First-principles data

Calculations on elpasolite K2NaCrF6 with PBEsol+DMFT yield a largest long-lived d-shell local moment in the paramagnetic state of 2.925 Bohr magnetons and a maximum short-time (τ = 0) d-shell moment of 3.009 Bohr magnetons.
Calculations on Fe substituting for Cr in CrCo2Ga (Fm-3m) (1 in 8) with PBEsol+DMFT yield a largest long-lived d-shell local moment in the paramagnetic state of 2.504 Bohr magnetons and a maximum short-time (τ = 0) d-shell moment of 2.978 Bohr magnetons.
With PBEsol+DMFT, we obtain for Zr2VTe4 (C2/m) a largest long-lived d-shell local moment in the paramagnetic state of 2.809 Bohr magnetons and a maximum short-time (τ = 0) d-shell moment of 3.059 Bohr magnetons.
Calculations on Ru replacing Al in aluminium antimonide (1 in every 16 substituted) with PBEsol+DMFT yield a largest long-lived d-shell local moment in the paramagnetic state of 0.512 Bohr magnetons and a maximum short-time (τ = 0) d-shell moment of 1.477 Bohr magnetons.
Calculations on Ga substituting for Al (12-fold site) in CaRhAl5 (P4/mmm) (1 in 20) with PBEsol+DMFT yield a largest long-lived d-shell local moment in the paramagnetic state of 0.022 Bohr magnetons and a maximum short-time (τ = 0) d-shell moment of 1.094 Bohr magnetons.
With PBEsol+DMFT, we obtain for RhAsS (Pca21) a largest long-lived d-shell local moment in the paramagnetic state of 0.000 Bohr magnetons and a maximum short-time (τ = 0) d-shell moment of 1.161 Bohr magnetons.
With PBEsol+DMFT, we obtain for a slab model of the (001) surface of Fe2Ir5Ni2 (thickness t ≈ 11 Å (ordered-cell indices), Mn substitution at the outermost Fe sites) a largest long-lived d-shell local moment in the paramagnetic state of 3.680 Bohr magnetons and a maximum short-time (τ = 0) d-shell moment of 3.825 Bohr magnetons.
With PBEsol+DMFT, we obtain for the (001) surface of NiTi2O5 (Cmcm) (14.8 Å film) a largest long-lived d-shell local moment in the paramagnetic state of 1.868 Bohr magnetons and a maximum short-time (τ = 0) d-shell moment of 1.911 Bohr magnetons.
Calculations on P replacing Se (site 1 of 3) in TiSn4S7Se3 (P3m1) (x_P = 16.7%) with PBEsol+DMFT yield a largest long-lived d-shell local moment in the paramagnetic state of 0.043 Bohr magnetons and a maximum short-time (τ = 0) d-shell moment of 1.467 Bohr magnetons.
Calculations on V substituting for Mg in karrooite (MgTi2O5) (Cmcm) (1 in 6) with PBEsol+DMFT yield a largest long-lived d-shell local moment in the paramagnetic state of 1.934 Bohr magnetons and a maximum short-time (τ = 0) d-shell moment of 2.159 Bohr magnetons.
Calculations on Ni replacing Mn in Cu2InMnSe4 (I-42m) (1 in every 4 substituted) with PBEsol+DMFT yield a largest long-lived d-shell local moment in the paramagnetic state of 4.411 Bohr magnetons and a maximum short-time (τ = 0) d-shell moment of 4.467 Bohr magnetons.
With PBEsol+DMFT, we obtain for Mn4FePtNi4 (P4/m) a largest long-lived d-shell local moment in the paramagnetic state of 3.601 Bohr magnetons and a maximum short-time (τ = 0) d-shell moment of 3.746 Bohr magnetons.
With PBEsol+DMFT, we obtain for CuAl2-type iron distannide (remark: not the ground state) a largest long-lived d-shell local moment in the paramagnetic state of 1.188 Bohr magnetons and a maximum short-time (τ = 0) d-shell moment of 2.009 Bohr magnetons.
Calculations on the (010) facet of TaNiP (Pnma) (d_slab = 3.6 Å) with PBEsol+DMFT yield a largest long-lived d-shell local moment in the paramagnetic state of 0.045 Bohr magnetons, a maximum short-time (τ = 0) d-shell moment of 1.011 Bohr magnetons and an effective mass enhancement of 1.105.
With PBEsol+DMFT, we obtain for the (110) surface of MnFeNiGa (F-43m) (6.0 Å film) a largest long-lived d-shell local moment in the paramagnetic state of 3.549 Bohr magnetons and a maximum short-time (τ = 0) d-shell moment of 3.704 Bohr magnetons.
Calculations on B substituting for C in Y2MnAuC (P4/mmm) (1 in 6) with PBEsol+DMFT yield a largest long-lived d-shell local moment in the paramagnetic state of 2.946 Bohr magnetons and a maximum short-time (τ = 0) d-shell moment of 3.243 Bohr magnetons.
With PBEsol+DMFT, we obtain for FeSi-type ruthenium monosilicide a largest long-lived d-shell local moment in the paramagnetic state of 0.054 Bohr magnetons and a maximum short-time (τ = 0) d-shell moment of 1.418 Bohr magnetons.
Calculations on an atomically thin sheet of V3S2 (I4/mmm) (2-layer) with PBEsol+DMFT yield a largest long-lived d-shell local moment in the paramagnetic state of 0.184 Bohr magnetons, a maximum short-time (τ = 0) d-shell moment of 1.852 Bohr magnetons and an effective mass enhancement of 1.264.
With PBEsol+DMFT, we obtain for the (110) facet of TiNb2Mn3 (P4/mmm) (d_slab = 4.2 Å) a largest long-lived d-shell local moment in the paramagnetic state of 1.101 Bohr magnetons, a maximum short-time (τ = 0) d-shell moment of 2.271 Bohr magnetons and an effective mass enhancement of 1.869.
Calculations on a slab model of the (001) surface of Fe4Zn3 (approximately 10 Å thick, {100} in cubic notation, with silver replacing the outermost zinc) with PBEsol+DMFT yield a largest long-lived d-shell local moment in the paramagnetic state of 2.039 Bohr magnetons and a maximum short-time (τ = 0) d-shell moment of 2.478 Bohr magnetons.
Calculations on the (10-10) facet of Ru3Co (P63/mmc) (d_slab = 4.6 Å) with PBEsol+DMFT yield a largest long-lived d-shell local moment in the paramagnetic state of 0.546 Bohr magnetons, a maximum short-time (τ = 0) d-shell moment of 1.624 Bohr magnetons and an effective mass enhancement of 1.477.
Calculations on MnNiP (P4/nmm) with PBEsol+DMFT yield a largest long-lived d-shell local moment in the paramagnetic state of 3.101 Bohr magnetons and a maximum short-time (τ = 0) d-shell moment of 3.362 Bohr magnetons.
With PBEsol+DMFT, we obtain for Al replacing Fe in L12 FePd3 (x_Al = 12.5%) a largest long-lived d-shell local moment in the paramagnetic state of 2.994 Bohr magnetons and a maximum short-time (τ = 0) d-shell moment of 3.108 Bohr magnetons.
Calculations on Cr4ZnC2P (P-6m2) with PBEsol+DMFT yield a largest long-lived d-shell local moment in the paramagnetic state of 0.387 Bohr magnetons and a maximum short-time (τ = 0) d-shell moment of 1.966 Bohr magnetons.
Calculations on MgYRh2Sn2 (C2/m) with PBEsol+DMFT yield a largest long-lived d-shell local moment in the paramagnetic state of 0.049 Bohr magnetons, a maximum short-time (τ = 0) d-shell moment of 1.103 Bohr magnetons and an effective mass enhancement of 1.060.
Calculations on a (100) film of Mn2ZrGe2 (about 8 Å thick (on the ordered crystal's own axes), with Fe for the outermost Mn) with PBEsol+DMFT yield a largest long-lived d-shell local moment in the paramagnetic state of 1.563 Bohr magnetons, a maximum short-time (τ = 0) d-shell moment of 2.421 Bohr magnetons and an effective mass enhancement of 3.034.
With PBEsol+DMFT, we obtain for ScTaCr4 (F-43m) a largest long-lived d-shell local moment in the paramagnetic state of 0.162 Bohr magnetons and a maximum short-time (τ = 0) d-shell moment of 2.016 Bohr magnetons.
Calculations on neutral I on the Mg site in Mg2VI6 (P-31m) (supercell size: 27 atoms) with PBEsol+DMFT yield a largest long-lived d-shell local moment in the paramagnetic state of 3.072 Bohr magnetons and a maximum short-time (τ = 0) d-shell moment of 3.180 Bohr magnetons.
With PBEsol+DMFT, we obtain for PtCoNi2Si2 (P4mm) a largest long-lived d-shell local moment in the paramagnetic state of 0.386 Bohr magnetons, a maximum short-time (τ = 0) d-shell moment of 1.409 Bohr magnetons and an effective mass enhancement of 1.528.
Calculations on Ir3Co5 (I4/mmm) with PBEsol+DMFT yield a largest long-lived d-shell local moment in the paramagnetic state of 0.816 Bohr magnetons and a maximum short-time (τ = 0) d-shell moment of 1.657 Bohr magnetons.
With PBEsol+DMFT, we obtain for HfTi3Au4 (Fmm2) a largest long-lived d-shell local moment in the paramagnetic state of 0.703 Bohr magnetons, a maximum short-time (τ = 0) d-shell moment of 1.769 Bohr magnetons and an effective mass enhancement of 1.674.
With PBEsol+DMFT, we obtain for C replacing P in PdWP2 (P63/mmc) (1 in every 16 substituted) a largest long-lived d-shell local moment in the paramagnetic state of 0.000 Bohr magnetons and a maximum short-time (τ = 0) d-shell moment of 0.822 Bohr magnetons.